* Sr3Pt4As4 (Immm): r2SCAN 450 nm reflectance 34 %, 550 nm reflectance 49 %, 633 nm reflectance 52 %, 650 nm reflectance 53 %
* Hf4In5Pd2 (P2/m): r2SCAN 450 nm reflectance 53 %, 550 nm reflectance 55 %, 633 nm reflectance 56 %, 650 nm reflectance 57 %
* In2Mo15Se19 (R-3c): r2SCAN 450 nm reflectance 40 %, 550 nm reflectance 41 %, 633 nm reflectance 39 %, 650 nm reflectance 39 %
* CaZn2Al5 (Immm): r2SCAN 450 nm reflectance 74 %, 550 nm reflectance 71 %, 633 nm reflectance 64 %, 650 nm reflectance 64 %
* B4Co2V (Immm): r2SCAN 450 nm reflectance 45 %, 550 nm reflectance 54 %, 633 nm reflectance 59 %, 650 nm reflectance 58 %
* Y3Rh9B2As (P-3m1): r2SCAN 450 nm reflectance 49 %, 550 nm reflectance 57 %, 633 nm reflectance 59 %, 650 nm reflectance 59 %
* Cu4NaSb2 (R-3m): r2SCAN 450 nm reflectance 45 %, 550 nm reflectance 45 %, 633 nm reflectance 40 %, 650 nm reflectance 39 %
* Ba2GaIn4Zn3 (P-4m2): r2SCAN 450 nm reflectance 58 %, 550 nm reflectance 54 %, 633 nm reflectance 57 %, 650 nm reflectance 58 %
* Ir4RuW5 (P4/mmm): r2SCAN 450 nm reflectance 61 %, 550 nm reflectance 56 %, 633 nm reflectance 57 %, 650 nm reflectance 57 %
* Cu9HfIn2 (R-3m): r2SCAN 450 nm reflectance 59 %, 550 nm reflectance 66 %, 633 nm reflectance 69 %, 650 nm reflectance 70 %
* Ge3HfLa (P6_3/mmc): r2SCAN 450 nm reflectance 51 %, 550 nm reflectance 51 %, 633 nm reflectance 52 %, 650 nm reflectance 50 %
* MgRh3Sc2 (P-3m1): r2SCAN 450 nm reflectance 37 %, 550 nm reflectance 51 %, 633 nm reflectance 59 %, 650 nm reflectance 61 %
* InSnF6 (Fm-3m): r2SCAN 450 nm reflectance 7 %, 550 nm reflectance 15 %, 633 nm reflectance 14 %, 650 nm reflectance 14 %
* YNiIn (P-62m): r2SCAN 450 nm reflectance 50 %, 550 nm reflectance 56 %, 633 nm reflectance 50 %, 650 nm reflectance 51 %
* As2NbSi2Ti (P4mm): r2SCAN 450 nm reflectance 54 %, 550 nm reflectance 50 %, 633 nm reflectance 48 %, 650 nm reflectance 48 %
* Al2DySi2 (P-3m1): r2SCAN 450 nm reflectance 47 %, 550 nm reflectance 46 %, 633 nm reflectance 45 %, 650 nm reflectance 46 %